DFT results

r2SCAN with HSE06 band edges predicts that a film of ScCu2Ga on β-Ga2O3(100) (remark: this method failed its lab check) has an n-type Schottky barrier height of -0.06 eV and a p-type Schottky barrier height of 4.25 eV.

r2SCAN+rVV10 with HSE06 band edges predicts that SnS2 monolayer contacted by NiTe2 (remark: this method failed a lab check: a barrier's change between two contacts, against spectra) has an n-type Schottky barrier height of 0.276 eV and a p-type Schottky barrier height of 2.188 eV.

r2SCAN with HSE06 band edges gives AgZn on α-Ga2O3(0001) (remark: this method failed its lab check) an n-type Schottky barrier height of 1.05 eV and a p-type Schottky barrier height of 3.57 eV.

r2SCAN with HSE06 band edges predicts that a film of Mo3P on Si(111) (remark: this method failed its lab check) has an n-type Schottky barrier height of 0.50 eV and a p-type Schottky barrier height of 0.62 eV.

r2SCAN+rVV10 with HSE06 band edges gives rhombohedral LaCuO3(01-12)/SiO2(001) (I-42d) (remark: this method failed a lab check: a barrier's change between two metals on one substrate) an n-type Schottky barrier height of 3.99 eV and a p-type Schottky barrier height of 3.84 eV.

r2SCAN+rVV10 with HSE06 band edges gives h-BN monolayer contacted by HfTe2 an n-type Schottky barrier height of 3.70 eV and a p-type Schottky barrier height of 1.921 eV.

r2SCAN with hybrid band edges predicts that amorphous Sc0.7B0.3O1.5 on 4H-SiC (remark: a learned potential made the glass; this method failed a lab check: barrier for electrons) has a CBO (Sc0.7B0.3O1.5 minus 4H-SiC) of 1.109 eV.

r2SCAN with HSE06 band edges predicts that a film of TaC on InAlP2(001) (remark: this method failed a lab check: a barrier's change between two contacts on one III–V crystal; this method failed a lab check: a barrier's change between two nitrides or other such compounds on Si or Ge) has an n-type Schottky barrier height of 0.92 eV and a p-type Schottky barrier height of 1.31 eV.

r2SCAN+rVV10 with HSE06 band edges predicts that α-In2Se3 monolayer (tetrahedral In down) contacted by Pt(111) (remark: this method failed a lab check: a barrier's change between two contacts, against spectra) has an n-type Schottky barrier height of 0.644 eV and a p-type Schottky barrier height of 0.893 eV.

r2SCAN with HSE06 band edges predicts that a film of VN on 3C-SiC(100) (remark: this method failed its lab check) has an n-type Schottky barrier height of 0.48 eV and a p-type Schottky barrier height of 1.74 eV.

r2SCAN+rVV10 with HSE06 band edges gives Heusler Co2MnSn(110)/cubic AlAs(110) (remark: this method failed a lab check: a barrier's change between two metals on one substrate) an n-type Schottky barrier height of 0.44 eV and a p-type Schottky barrier height of 1.54 eV.

r2SCAN+rVV10 with HSE06 band edges gives cubic HfN(100)/rhombohedral CuInO2(01-12) (remark: this method failed a lab check: a barrier's change between two metals on one substrate) an n-type Schottky barrier height of -0.22 eV and a p-type Schottky barrier height of 1.91 eV.

r2SCAN+rVV10 with HSE06 band edges predicts that hcp Tl(0001)/TiO2(100) (P4_2/mnm) (remark: this method failed a lab check: a barrier's change between two metals on one substrate) has an n-type Schottky barrier height of 0.46 eV and a p-type Schottky barrier height of 2.92 eV.

r2SCAN with HSE06 band edges predicts that a film of Pt2Ga3 on InP(100) (remark: this method failed its lab check) has an n-type Schottky barrier height of 0.49 eV and a p-type Schottky barrier height of 0.84 eV.

Measurements on Cu on Ge find a Schottky barrier for electrons of 0.48 eV (300 K). r2SCAN with HSE06 band edges predicts that a film of Cu on Ge(110) has an n-type Schottky barrier height of 0.56 eV and a p-type Schottky barrier height of 0.09 eV.

r2SCAN+rVV10 with HSE06 band edges gives CuZn(110) in contact with wurtzite-type AlN(11−20) an n-type Schottky barrier height of 3.04 eV.